Compound  Case  Method  Remark  Gain in potential energy (at 1.2 fs) [eV]  Gain in potential energy (at 7.1 fs) [eV]  Gain in potential energy (at 13 fs) [eV]  Gain in potential energy (at 19.1 fs) [eV]  Gain in potential energy (at 27.8 fs) [eV]  Gain in potential energy (at 29.3 fs) [eV]
Mo(110), with half a layer of O in threefold hollows (2×1)  one impact of a neutral 25 eV Ar atom, incident along the normal, aimed at a point 0.1 Å from the highest Mo atom, on a line that passes 1.77 Å from O 1.1 Å above the top and 1.78 Å from O 1.1 Å above the top, slab at 0 K, depths below the host's highest atom, negative above it  r2SCAN molecular dynamics  one trajectory, not a mean  -0.03  0.03  0.65  3.22  16.75  17.37